First-principles data

Q: What does r2SCAN on HSE06 geometries give for a substitutional niobium dopant in c-elemental silicon (charge 0, spin 1/2, about D2d symmetry, nucleus: Si with 3 Si at 2.34 to 2.35 Å and 1 Nb at 2.51 Å, 2.51 Å from the atom with the most spin, mean of 4 alike)?
A: The spin density integrated over the atom's Voronoi cell is 0.018 electrons.